Relaxed structures from a DFT study of Nb on Co's site at the prismatic ⟨a⟩ edge dislocation in Co (P63/mmc)

They can include metastable forms and reference structures, such as a clean host or a free molecule. Learned potentials proposed many of the starting structures, and made any amorphous part.

The defect in the dipole's cell (Co647Nb, net moment 1067.9 μB), relaxed in RPBE with the first 420 atoms held:
648
Lattice="34.2018 0 0 1.196 26.1624 0 0 0 8.156" pbc="T T T"
Co 23.13 1.136 0.001
Co 25.724 1.114 0.001
Co 20.522 1.218 0.001
Co 28.325 1.156 0.001
Co 30.947 1.248 0.001
Co 17.907 1.325 0.001
Co 15.282 1.448 0.001
Co 33.582 1.363 0.001
Co 12.645 1.569 0.001
Co 10.004 1.654 0.001
Co 21.863 3.33 0.001
Co 24.433 3.286 0.001
Co 27.003 3.29 0.001
Co 29.584 3.343 0.001
Co 19.279 3.416 0.001
Co 32.184 3.433 0.001
Co 0.604 3.548 0.001
Co 16.681 3.523 0.001
Co 14.055 3.643 0.001
Co 3.256 3.677 0.001
Co 5.948 3.788 0.001
Co 8.689 3.794 0.001
Co 11.393 3.764 0.001
Co 20.625 5.539 0.001
Co 23.17 5.476 0.001
Co 25.712 5.454 0
Co 28.258 5.478 0
Co 30.814 5.542 0
Co 18.069 5.632 0.001
Co 33.387 5.639 0
Co 15.489 5.74 0.001
Co 1.791 5.756 0
Co 4.462 5.893 0
Co 12.86 5.859 0.001
Co 7.307 5.96 0.001
Co 10.089 5.976 0.001
Co 24.451 7.643 0
Co 26.961 7.641 0
Co 21.945 7.691 0.001
Co 29.471 7.686 0
Co 19.448 7.778 0.001
Co 31.973 7.774 0
Co 16.964 7.889 0.001
Co 34.456 7.896 0.001
Co 14.511 8.026 0.001
Co 2.693 8.055 0.001
Co 12.108 8.194 0.001
Co 5.075 8.252 0.001
Co 7.418 8.374 0.002
Co 9.756 8.363 0.001
Co 25.699 9.824 0
Co 28.177 9.848 0
Co 20.755 9.941 0.001
Co 23.222 9.857 0
Co 30.647 9.928 0
Co 33.101 10.05 0.001
Co 18.301 10.056 0.001
Co 1.332 10.203 0.001
Co 15.864 10.191 0.001
Co 13.442 10.341 0.001
Co 24.464 12.03 0
Co 26.921 12.021 0
Co 22.016 12.106 0.001
Co 29.372 12.085 0
Co 19.579 12.227 0.001
Co 31.811 12.207 0.001
Co 17.148 12.363 0.001
Co 25.688 14.207 0
Co 28.122 14.243 0
Co 23.255 14.27 0
Co 20.83 14.395 0.001
Co 30.55 14.361 0
Co 18.404 14.535 0.001
Co 24.494 16.426 0
Co 26.886 16.402 0
Co 29.284 16.504 0
Co 22.092 16.554 0.001
Co 19.679 16.699 0.001
Co 17.246 16.829 0.001
Co 23.391 18.729 0.001
Co 25.705 18.685 0
Co 28.006 18.699 0
Co 30.348 18.81 0.001
Co 21.021 18.854 0.001
Co 18.587 18.973 0.001
Co 22.736 20.983 0.001
Co 25.505 20.987 0.001
Co 28.481 20.964 0.001
Co 31.164 21.04 0.001
Co 20.099 21.076 0.001
Co 17.513 21.182 0.001
Co 24.211 23.03 0.001
Co 26.966 22.966 0.001
Co 21.553 23.127 0.001
Co 29.68 23.074 0.001
Co 18.925 23.246 0.001
Co 32.335 23.191 0.001
Co 16.319 23.366 0.001
Co 25.616 25.117 0.001
Co 28.252 25.14 0.001
Co 22.968 25.197 0.001
Co 30.901 25.236 0.001
Co 20.338 25.301 0.001
Co 17.711 25.425 0.001
Co 33.546 25.354 0.001
Co 15.089 25.548 0.001
Co 21.805 0.52 2.04
Co 24.421 0.459 2.04
Co 27.035 0.479 2.04
Co 19.189 0.621 2.04
Co 29.657 0.562 2.04
Co 16.566 0.744 2.04
Co 32.291 0.679 2.04
Co 13.939 0.867 2.04
Co 11.309 0.97 2.04
Co 23.138 2.623 2.04
Co 25.718 2.604 2.04
Co 28.304 2.644 2.04
Co 20.552 2.698 2.04
Co 30.901 2.732 2.04
Co 17.96 2.802 2.04
Co 33.513 2.845 2.04
Co 15.352 2.922 2.04
Co 1.942 2.969 2.04
Co 12.724 3.042 2.04
Co 4.597 3.087 2.04
Co 10.064 3.137 2.04
Co 7.308 3.195 2.04
Co 21.884 4.802 2.04
Co 24.435 4.759 2.039
Co 26.988 4.764 2.04
Co 29.547 4.817 2.04
Co 19.329 4.884 2.04
Co 32.116 4.905 2.04
Co 0.498 5.011 2.04
Co 16.766 4.986 2.04
Co 3.113 5.12 2.04
Co 14.178 5.092 2.04
Co 5.794 5.2 2.04
Co 8.76 5.176 2.04
Co 11.54 5.184 2.04
Co 23.183 6.936 2.039
Co 25.704 6.915 2.039
Co 28.227 6.94 2.039
Co 20.671 6.998 2.04
Co 30.746 7.003 2.039
Co 18.172 7.089 2.04
Co 33.251 7.098 2.04
Co 1.523 7.213 2.04
Co 15.695 7.195 2.04
Co 3.937 7.349 2.04
Co 13.263 7.314 2.04
Co 10.896 7.438 2.04
Co 6.281 7.463 2.041
Co 8.582 7.479 2.041
Co 21.96 9.141 2.04
Co 24.448 9.093 2.039
Co 26.944 9.091 2.039
Co 29.437 9.137 2.039
Co 19.489 9.227 2.04
Co 31.914 9.225 2.04
Co 17.037 9.339 2.04
Co 34.367 9.346 2.04
Co 2.593 9.495 2.04
Co 14.605 9.47 2.04
Co 12.192 9.616 2.04
Co 23.212 11.297 2.04
Co 25.688 11.263 2.039
Co 28.169 11.288 2.039
Co 20.752 11.383 2.04
Co 30.635 11.369 2.039
Co 18.31 11.501 2.04
Co 33.081 11.494 2.04
Co 15.879 11.634 2.04
Co 26.918 13.445 2.039
Co 21.997 13.539 2.04
Co 24.45 13.456 2.039
Co 29.378 13.515 2.039
Co 31.818 13.644 2.04
Co 19.564 13.668 2.04
Co 17.136 13.806 2.04
Co 25.687 15.6 2.039
Co 28.112 15.644 2.039
Co 23.259 15.68 2.039
Co 20.842 15.829 2.04
Co 30.534 15.785 2.04
Co 18.42 15.979 2.04
Co 24.53 17.805 2.039
Co 26.868 17.79 2.039
Co 29.211 17.906 2.04
Co 22.177 17.977 2.04
Co 19.773 18.144 2.04
Co 24.181 20.189 2.04
Co 26.966 20.205 2.04
Co 21.416 20.31 2.04
Co 29.812 20.266 2.04
Co 18.789 20.428 2.04
Co 22.882 22.404 2.04
Co 25.585 22.369 2.04
Co 28.327 22.375 2.04
Co 20.222 22.526 2.04
Co 31.02 22.483 2.04
Co 17.597 22.646 2.04
Co 24.272 24.513 2.04
Co 26.94 24.482 2.04
Co 21.631 24.599 2.04
Co 29.596 24.552 2.04
Co 18.995 24.721 2.04
Co 32.25 24.669 2.04
Co 16.37 24.843 2.04
Co 23.13 1.136 4.079
Co 25.724 1.114 4.079
Co 20.522 1.218 4.079
Co 28.325 1.156 4.079
Co 30.947 1.248 4.079
Co 17.907 1.325 4.079
Co 15.282 1.448 4.079
Co 33.582 1.363 4.079
Co 12.645 1.569 4.079
Co 10.004 1.654 4.079
Co 21.863 3.33 4.079
Co 24.433 3.286 4.079
Co 27.003 3.29 4.079
Co 29.584 3.343 4.079
Co 19.279 3.416 4.079
Co 32.184 3.433 4.079
Co 0.604 3.548 4.078
Co 16.681 3.523 4.079
Co 14.055 3.643 4.079
Co 3.256 3.677 4.079
Co 5.948 3.788 4.079
Co 8.689 3.794 4.079
Co 11.393 3.764 4.079
Co 20.625 5.539 4.079
Co 23.17 5.476 4.079
Co 25.712 5.454 4.078
Co 28.258 5.478 4.078
Co 30.814 5.542 4.078
Co 18.069 5.632 4.079
Co 33.387 5.639 4.078
Co 15.489 5.74 4.079
Co 1.791 5.756 4.078
Co 4.462 5.893 4.078
Co 12.86 5.859 4.079
Co 7.307 5.96 4.079
Co 10.089 5.976 4.079
Co 24.451 7.643 4.078
Co 26.961 7.641 4.078
Co 21.945 7.691 4.079
Co 29.471 7.686 4.078
Co 19.448 7.778 4.079
Co 31.973 7.774 4.078
Co 16.964 7.889 4.079
Co 34.456 7.897 4.079
Co 14.511 8.026 4.079
Co 2.693 8.055 4.079
Co 12.108 8.194 4.079
Co 5.075 8.252 4.079
Co 7.418 8.374 4.08
Co 9.756 8.363 4.079
Co 25.699 9.824 4.078
Co 28.177 9.848 4.078
Co 20.755 9.941 4.079
Co 23.222 9.857 4.078
Co 30.647 9.928 4.078
Co 33.101 10.05 4.079
Co 18.301 10.056 4.079
Co 1.332 10.203 4.079
Co 15.864 10.191 4.079
Co 13.442 10.341 4.079
Co 24.464 12.03 4.078
Co 26.921 12.021 4.078
Co 22.016 12.106 4.079
Co 29.372 12.085 4.078
Co 19.579 12.227 4.079
Co 31.811 12.207 4.079
Co 17.148 12.363 4.079
Co 25.688 14.207 4.078
Co 28.122 14.243 4.078
Co 23.255 14.27 4.078
Co 20.83 14.395 4.079
Co 30.55 14.361 4.078
Co 18.404 14.535 4.079
Co 24.494 16.426 4.078
Co 26.886 16.402 4.078
Co 29.284 16.504 4.078
Co 22.092 16.554 4.079
Co 19.679 16.699 4.079
Co 17.246 16.829 4.079
Co 23.391 18.729 4.079
Co 25.705 18.685 4.078
Co 28.006 18.699 4.078
Co 30.348 18.81 4.079
Co 21.021 18.854 4.079
Co 18.587 18.973 4.079
Co 22.736 20.983 4.079
Co 25.505 20.987 4.079
Co 28.481 20.964 4.079
Co 31.164 21.04 4.079
Co 20.099 21.076 4.079
Co 17.513 21.182 4.079
Co 24.211 23.03 4.079
Co 26.966 22.966 4.079
Co 21.553 23.127 4.079
Co 29.68 23.074 4.079
Co 18.925 23.246 4.079
Co 32.335 23.191 4.079
Co 16.319 23.366 4.079
Co 25.616 25.117 4.079
Co 28.252 25.14 4.079
Co 22.968 25.197 4.079
Co 30.901 25.236 4.079
Co 20.338 25.301 4.079
Co 17.711 25.425 4.079
Co 33.546 25.354 4.079
Co 15.089 25.548 4.079
Co 21.805 0.52 6.118
Co 24.421 0.459 6.118
Co 27.035 0.479 6.118
Co 19.189 0.621 6.118
Co 29.657 0.562 6.118
Co 16.566 0.744 6.118
Co 32.291 0.679 6.118
Co 13.939 0.867 6.118
Co 11.309 0.97 6.118
Co 23.138 2.623 6.118
Co 25.718 2.604 6.118
Co 28.304 2.644 6.118
Co 20.552 2.698 6.118
Co 30.901 2.732 6.118
Co 17.96 2.802 6.118
Co 33.513 2.845 6.118
Co 15.352 2.922 6.118
Co 1.942 2.969 6.118
Co 12.724 3.042 6.118
Co 4.597 3.087 6.118
Co 10.064 3.137 6.118
Co 7.308 3.195 6.118
Co 21.884 4.802 6.118
Co 24.435 4.759 6.117
Co 26.988 4.764 6.118
Co 29.547 4.817 6.118
Co 19.329 4.884 6.118
Co 32.116 4.905 6.118
Co 0.498 5.011 6.118
Co 16.766 4.986 6.118
Co 3.113 5.12 6.118
Co 14.178 5.092 6.118
Co 5.794 5.2 6.118
Co 8.76 5.176 6.118
Co 11.54 5.184 6.118
Co 23.183 6.936 6.117
Co 25.704 6.915 6.117
Co 28.227 6.94 6.117
Co 20.671 6.998 6.118
Co 30.746 7.003 6.117
Co 18.172 7.089 6.118
Co 33.251 7.098 6.118
Co 1.523 7.213 6.118
Co 15.695 7.195 6.118
Co 3.937 7.349 6.118
Co 13.263 7.314 6.118
Co 10.896 7.438 6.118
Co 6.281 7.463 6.119
Co 8.582 7.479 6.119
Co 21.96 9.141 6.118
Co 24.448 9.093 6.117
Co 26.944 9.091 6.117
Co 29.437 9.137 6.117
Co 19.489 9.227 6.118
Co 31.914 9.225 6.118
Co 17.037 9.339 6.118
Co 34.367 9.346 6.118
Co 2.593 9.495 6.118
Co 14.605 9.47 6.118
Co 12.192 9.616 6.118
Co 23.212 11.297 6.118
Co 25.688 11.263 6.117
Co 28.169 11.288 6.117
Co 20.752 11.383 6.118
Co 30.635 11.369 6.117
Co 18.31 11.501 6.118
Co 33.081 11.494 6.118
Co 15.879 11.634 6.118
Co 26.918 13.445 6.117
Co 21.997 13.539 6.118
Co 24.45 13.456 6.117
Co 29.378 13.515 6.117
Co 31.818 13.644 6.118
Co 19.564 13.668 6.118
Co 17.136 13.806 6.118
Co 25.687 15.6 6.117
Co 28.112 15.644 6.117
Co 23.259 15.68 6.117
Co 20.842 15.829 6.118
Co 30.534 15.785 6.118
Co 18.42 15.979 6.118
Co 24.53 17.805 6.117
Co 26.868 17.79 6.117
Co 29.211 17.906 6.117
Co 22.177 17.977 6.118
Co 19.773 18.144 6.118
Co 24.181 20.189 6.118
Co 26.966 20.205 6.118
Co 21.416 20.31 6.118
Co 29.812 20.266 6.118
Co 18.789 20.428 6.118
Co 22.882 22.404 6.118
Co 25.585 22.369 6.118
Co 28.327 22.375 6.118
Co 20.222 22.526 6.118
Co 31.02 22.483 6.118
Co 17.597 22.646 6.118
Co 24.272 24.513 6.118
Co 26.94 24.482 6.118
Co 21.631 24.599 6.118
Co 29.596 24.552 6.118
Co 18.995 24.721 6.118
Co 32.25 24.669 6.118
Co 16.37 24.843 6.118
Co 2.027 1.491 0.001
Co 4.681 1.608 0.001
Co 7.336 1.68 0.001
Co 3.749 10.37 0.002
Co 6.171 10.511 0.002
Co 11.026 10.485 0.002
Co 8.598 10.56 0.002
Co 34.239 12.359 0.001
Co 2.465 12.514 0.001
Co 14.72 12.501 0.001
Co 4.903 12.636 0.001
Co 12.286 12.628 0.001
Co 7.365 12.707 0.004
Co 9.835 12.701 0.001
Co 32.974 14.515 0.001
Co 1.202 14.665 0.001
Co 15.973 14.667 0.001
Co 3.649 14.792 0.003
Co 13.531 14.785 0
Co 6.11 14.856 0.003
Co 8.597 14.883 0.003
Co 11.069 14.87 0.003
Co 31.691 16.663 0.001
Co 34.118 16.812 0.001
Co 2.37 16.936 0.004
Co 14.794 16.94 0.001
Co 12.32 17.026 0.004
Co 32.756 18.947 0.002
Co 1.02 19.064 0.002
Co 16.114 19.08 0.002
Co 3.515 19.164 0.003
Co 11.117 19.235 0.003
Co 13.621 19.17 0.001
Co 33.774 21.151 0.001
Co 2.15 21.262 0.004
Co 14.956 21.286 0.001
Co 4.712 21.357 0.004
Co 9.863 21.419 0.004
Co 12.408 21.37 0.004
Co 34.959 23.319 0.002
Co 3.366 23.437 0.002
Co 5.974 23.513 0.003
Co 13.732 23.473 0.002
Co 8.561 23.556 0.003
Co 11.151 23.55 0.002
Co 1.981 25.485 0.002
Co 4.62 25.598 0.001
Co 12.476 25.65 0.002
Co 7.243 25.682 0
Co 9.857 25.705 0.001
Co 7.337 17.028 0.057
Co 6.011 19.245 0.059
Co 8.619 19.271 0.058
Co 0.729 0.808 2.04
Co 3.376 0.925 2.04
Co 6.025 1.021 2.04
Co 8.661 1.048 2.04
Co 5 9.653 2.04
Co 9.791 9.739 2.04
Co 7.399 9.758 2.041
Co 1.309 11.643 2.04
Co 3.731 11.794 2.04
Co 13.455 11.773 2.04
Co 6.16 11.914 2.04
Co 11.031 11.893 2.04
Co 8.597 11.953 2.04
Co 34.245 13.8 2.04
Co 14.706 13.942 2.04
Co 2.47 13.951 2.04
Co 4.906 14.067 2.04
Co 7.362 14.139 2.04
Co 9.823 14.127 2.04
Co 12.269 14.061 2.04
Co 32.95 15.955 2.04
Co 1.18 16.107 2.04
Co 15.983 16.112 2.04
Co 3.632 16.231 2.04
Co 13.531 16.225 2.04
Co 6.086 16.3 2.04
Co 8.603 16.327 2.04
Co 11.063 16.308 2.04
Co 31.588 18.102 2.04
Co 17.321 18.279 2.04
Co 34.022 18.261 2.04
Co 2.296 18.385 2.04
Co 14.84 18.388 2.04
Co 4.787 18.462 2.04
Co 7.32 18.523 2.04
Co 9.853 18.509 2.04
Co 12.348 18.474 2.04
Co 32.483 20.403 2.04
Co 16.213 20.536 2.04
Co 35.087 20.522 2.04
Co 3.461 20.62 2.04
Co 13.66 20.628 2.04
Co 6.019 20.711 2.04
Co 8.57 20.736 2.04
Co 11.113 20.69 2.04
Co 33.671 22.612 2.04
Co 2.088 22.73 2.04
Co 4.687 22.829 2.04
Co 12.421 22.839 2.04
Co 15.001 22.752 2.04
Co 7.276 22.876 2.04
Co 9.853 22.888 2.04
Co 34.894 24.799 2.04
Co 3.325 24.918 2.04
Co 5.952 25.007 2.04
Co 11.151 25.035 2.04
Co 13.758 24.951 2.04
Co 8.555 25.051 2.04
Co 7.337 17.027 4.024
Co 6.01 19.245 4.022
Co 8.619 19.271 4.023
Co 2.027 1.491 4.079
Co 4.681 1.608 4.079
Co 7.336 1.68 4.079
Co 3.749 10.37 4.079
Co 6.171 10.512 4.079
Co 11.026 10.485 4.079
Co 8.598 10.56 4.079
Co 34.239 12.358 4.079
Co 2.465 12.514 4.079
Co 14.72 12.501 4.079
Co 4.903 12.636 4.079
Co 12.286 12.628 4.079
Co 7.365 12.707 4.077
Co 9.835 12.701 4.079
Co 32.974 14.515 4.079
Co 1.202 14.665 4.08
Co 15.973 14.667 4.079
Co 3.649 14.792 4.077
Co 13.531 14.785 4.08
Co 6.111 14.856 4.077
Co 8.597 14.883 4.078
Co 11.069 14.87 4.077
Co 31.691 16.663 4.079
Co 34.118 16.812 4.079
Co 2.37 16.936 4.077
Co 14.794 16.94 4.079
Co 4.858 17.033 4.101
Co 12.32 17.026 4.077
Co 9.819 17.08 4.101
Co 32.756 18.947 4.078
Co 1.02 19.064 4.079
Co 16.113 19.08 4.078
Co 3.515 19.164 4.078
Co 11.117 19.235 4.077
Co 13.621 19.17 4.079
Co 33.774 21.15 4.079
Co 2.15 21.261 4.077
Co 14.956 21.286 4.079
Co 4.712 21.357 4.077
Co 7.291 21.379 4.101
Co 9.863 21.419 4.077
Co 12.408 21.37 4.077
Co 34.959 23.319 4.079
Co 3.366 23.437 4.078
Co 5.974 23.513 4.077
Co 13.732 23.473 4.079
Co 8.561 23.556 4.077
Co 11.151 23.55 4.079
Co 1.981 25.485 4.078
Co 4.62 25.598 4.079
Co 12.476 25.65 4.078
Co 7.243 25.682 4.08
Co 9.857 25.705 4.079
Co 0.728 0.81 6.118
Co 3.376 0.927 6.118
Co 6.025 1.023 6.118
Co 8.662 1.05 6.118
Co 5 9.651 6.118
Co 9.792 9.737 6.118
Co 7.399 9.756 6.119
Co 1.307 11.643 6.118
Co 3.729 11.79 6.118
Co 13.456 11.773 6.118
Co 6.16 11.909 6.118
Co 8.597 11.947 6.118
Co 11.033 11.889 6.118
Co 34.243 13.799 6.118
Co 2.468 13.949 6.118
Co 14.708 13.941 6.118
Co 4.903 14.058 6.118
Co 7.363 14.119 6.118
Co 9.828 14.118 6.118
Co 12.272 14.058 6.118
Co 32.949 15.954 6.118
Co 1.175 16.106 6.118
Co 15.985 16.111 6.118
Co 3.621 16.227 6.118
Co 13.535 16.225 6.118
Co 6.08 16.25 6.118
Co 8.61 16.278 6.118
Co 11.075 16.303 6.118
Co 31.586 18.102 6.118
Co 17.322 18.279 6.118
Co 34.016 18.261 6.118
Co 2.282 18.388 6.118
Co 14.846 18.388 6.118
Co 4.739 18.482 6.118
Nb 7.319 18.531 6.117
Co 9.901 18.529 6.118
Co 12.362 18.476 6.118
Co 32.481 20.403 6.118
Co 16.215 20.536 6.118
Co 35.081 20.524 6.118
Co 3.442 20.631 6.118
Co 13.666 20.63 6.118
Co 5.974 20.746 6.118
Co 11.132 20.701 6.118
Co 8.614 20.772 6.118
Co 33.668 22.614 6.118
Co 2.082 22.734 6.118
Co 4.674 22.841 6.118
Co 12.427 22.843 6.118
Co 15.004 22.753 6.118
Co 7.276 22.89 6.118
Co 9.864 22.901 6.118
Co 34.893 24.8 6.118
Co 3.321 24.924 6.118
Co 5.95 25.012 6.118
Co 11.154 25.04 6.118
Co 13.759 24.953 6.118
Co 8.557 25.056 6.118
Co 4.858 17.033 8.136
Co 9.819 17.08 8.136
Co 7.291 21.379 8.136

The defect in the perfect supercell (Co255Nb, net moment 418.3 μB), relaxed in RPBE with the first 38 atoms held:
256
Lattice="20.1267 0 0 10.0633 17.4302 0 0 0 8.156" pbc="T T T"
Co 10.063 1.453 0
Co 10.063 5.81 0
Co 8.805 7.989 0
Co 11.321 7.989 0
Co 15.095 10.168 0
Co 25.159 10.168 0
Co 18.869 12.346 0
Co 21.385 12.346 0
Co 20.127 14.525 0
Co 10.063 2.905 2.039
Co 10.063 7.263 2.039
Co 6.29 9.441 2.039
Co 13.837 9.441 2.039
Co 17.611 11.62 2.039
Co 20.127 11.62 2.039
Co 22.643 11.62 2.039
Co 18.869 13.799 2.039
Co 21.385 13.799 2.039
Co 20.127 15.978 2.039
Co 10.063 1.453 4.078
Co 10.063 5.81 4.078
Co 8.805 7.989 4.078
Co 11.321 7.989 4.078
Co 15.095 10.168 4.078
Co 25.159 10.168 4.078
Co 18.869 12.346 4.078
Co 21.385 12.346 4.078
Co 20.127 14.525 4.078
Co 10.063 2.905 6.117
Co 10.063 7.263 6.117
Co 6.29 9.441 6.117
Co 13.837 9.441 6.117
Co 17.611 11.62 6.117
Co 20.127 11.62 6.117
Co 22.643 11.62 6.117
Co 18.869 13.799 6.117
Co 21.385 13.799 6.117
Co 20.127 15.978 6.117
Co 2.589 1.446 0
Co 17.542 1.447 0
Co 5.057 1.451 0
Co 7.559 1.454 0
Co 12.57 1.455 0
Co 15.073 1.452 0
Nb 20.128 1.453 0.002
Co 3.79 3.641 0
Co 6.298 3.634 0
Co 8.808 3.634 0
Co 11.322 3.634 0
Co 13.832 3.635 0
Co 16.34 3.641 0
Co 21.416 3.697 0.001
Co 5.038 5.816 0
Co 7.551 5.812 0
Co 12.578 5.812 0
Co 15.091 5.816 0
Co 17.602 5.833 0
Co 20.128 5.835 0
Co 22.655 5.833 -0.001
Co 6.293 7.991 0
Co 13.836 7.99 0
Co 16.348 7.999 0
Co 18.868 8.001 0
Co 21.388 8.001 0
Co 23.908 7.998 0
Co 7.55 10.167 0
Co 10.065 10.166 0
Co 12.58 10.166 0
Co 17.611 10.171 0
Co 20.128 10.172 0
Co 22.645 10.171 0
Co 8.806 12.341 0
Co 11.325 12.341 0
Co 13.844 12.338 0
Co 16.356 12.345 0
Co 23.901 12.346 0
Co 26.414 12.338 0
Co 10.066 14.51 0
Co 12.595 14.506 0
Co 15.105 14.519 0
Co 17.616 14.524 0
Co 22.641 14.524 0
Co 25.153 14.52 0
Co 27.663 14.507 0
Co 11.366 16.646 -0.001
Co 28.893 16.647 0.002
Co 13.86 16.693 0
Co 16.365 16.701 0
Co 18.873 16.704 0
Co 21.384 16.704 0
Co 23.893 16.702 0
Co 26.398 16.693 0
Co 3.791 0.718 2.041
Co 6.298 0.723 2.039
Co 8.806 0.724 2.04
Co 11.317 0.725 2.04
Co 13.826 0.724 2.039
Co 16.332 0.719 2.042
Co 2.499 2.895 2.017
Co 5.028 2.902 2.041
Co 7.546 2.904 2.039
Co 12.578 2.905 2.039
Co 15.095 2.903 2.041
Co 17.624 2.895 2.018
Co 3.77 5.082 2.041
Co 6.287 5.082 2.038
Co 8.803 5.083 2.039
Co 11.319 5.084 2.039
Co 13.835 5.083 2.038
Co 16.353 5.082 2.041
Co 18.863 5.103 2.041
Co 21.386 5.103 2.04
Co 5.03 7.262 2.039
Co 7.546 7.261 2.039
Co 12.577 7.262 2.039
Co 15.093 7.262 2.039
Co 17.606 7.271 2.039
Co 20.125 7.274 2.041
Co 22.644 7.271 2.039
Co 8.804 9.44 2.039
Co 11.32 9.44 2.039
Co 16.351 9.443 2.04
Co 18.867 9.446 2.039
Co 21.384 9.446 2.039
Co 23.899 9.443 2.04
Co 7.547 11.619 2.039
Co 10.062 11.619 2.038
Co 12.578 11.618 2.039
Co 15.096 11.617 2.04
Co 25.155 11.617 2.04
Co 8.804 13.8 2.041
Co 11.32 13.8 2.041
Co 13.842 13.79 2.039
Co 16.356 13.795 2.039
Co 23.896 13.795 2.039
Co 26.409 13.791 2.039
Co 10.062 15.994 2.018
Co 12.593 15.963 2.041
Co 15.104 15.97 2.041
Co 17.615 15.974 2.039
Co 22.637 15.975 2.039
Co 25.147 15.971 2.041
Co 27.657 15.964 2.041
Co 1.298 0.701 2.094
Co 18.828 0.702 2.092
Co 20.125 2.952 2.094
Co 2.54 1.465 4.079
Co 5.044 1.454 4.078
Co 7.554 1.455 4.078
Co 12.576 1.455 4.078
Co 15.087 1.455 4.078
Co 17.592 1.466 4.079
Co 20.129 1.454 4.078
Co 3.778 3.634 4.078
Co 6.293 3.634 4.078
Co 8.808 3.633 4.078
Co 11.323 3.633 4.078
Co 13.837 3.634 4.078
Co 16.353 3.634 4.078
Co 18.85 3.646 4.078
Co 21.408 3.646 4.079
Co 5.035 5.812 4.078
Co 7.549 5.811 4.078
Co 12.579 5.812 4.078
Co 15.094 5.813 4.078
Co 17.607 5.821 4.078
Co 20.129 5.814 4.078
Co 22.65 5.82 4.078
Co 6.292 7.99 4.078
Co 13.837 7.99 4.078
Co 16.351 7.994 4.078
Co 18.869 7.994 4.078
Co 21.388 7.994 4.078
Co 23.905 7.993 4.078
Co 7.55 10.168 4.078
Co 10.065 10.168 4.078
Co 12.58 10.167 4.078
Co 17.612 10.17 4.078
Co 20.128 10.17 4.078
Co 22.645 10.171 4.078
Co 8.808 12.345 4.078
Co 11.323 12.345 4.078
Co 13.841 12.342 4.078
Co 16.355 12.346 4.078
Co 23.902 12.347 4.078
Co 26.417 12.343 4.078
Co 10.066 14.524 4.078
Co 12.586 14.517 4.078
Co 15.1 14.523 4.078
Co 17.614 14.525 4.078
Co 22.643 14.526 4.078
Co 25.158 14.524 4.078
Co 27.672 14.517 4.078
Co 11.325 16.68 4.078
Co 13.842 16.704 4.078
Co 16.359 16.704 4.078
Co 18.872 16.704 4.078
Co 21.386 16.705 4.078
Co 23.899 16.705 4.078
Co 26.417 16.704 4.078
Co 28.934 16.681 4.078
Co 1.298 0.702 6.06
Co 3.791 0.718 6.115
Co 6.298 0.723 6.117
Co 8.806 0.724 6.116
Co 11.317 0.725 6.116
Co 13.826 0.724 6.117
Co 16.332 0.718 6.115
Co 18.826 0.702 6.063
Co 2.499 2.895 6.137
Co 5.028 2.902 6.115
Co 7.546 2.904 6.117
Co 12.577 2.905 6.117
Co 15.095 2.903 6.115
Co 17.624 2.895 6.139
Co 20.125 2.951 6.06
Co 3.77 5.082 6.115
Co 6.287 5.082 6.118
Co 8.803 5.083 6.117
Co 11.319 5.084 6.117
Co 13.835 5.083 6.118
Co 16.353 5.082 6.115
Co 18.863 5.103 6.115
Co 21.386 5.103 6.114
Co 5.03 7.262 6.117
Co 7.546 7.261 6.117
Co 12.577 7.262 6.117
Co 15.093 7.262 6.117
Co 17.605 7.271 6.116
Co 20.125 7.274 6.114
Co 22.644 7.271 6.117
Co 8.804 9.44 6.117
Co 11.32 9.44 6.117
Co 16.351 9.443 6.116
Co 18.867 9.446 6.117
Co 21.384 9.446 6.117
Co 23.899 9.443 6.116
Co 7.546 11.619 6.117
Co 10.062 11.619 6.117
Co 12.578 11.618 6.117
Co 15.096 11.618 6.116
Co 25.155 11.617 6.116
Co 8.804 13.8 6.115
Co 11.32 13.8 6.115
Co 13.842 13.79 6.117
Co 16.356 13.795 6.117
Co 23.895 13.795 6.117
Co 26.408 13.79 6.117
Co 10.062 15.994 6.138
Co 12.593 15.963 6.115
Co 15.104 15.97 6.115
Co 17.614 15.974 6.116
Co 22.637 15.975 6.117
Co 25.146 15.971 6.115
Co 27.657 15.964 6.115
Co 18.841 3.698 8.155
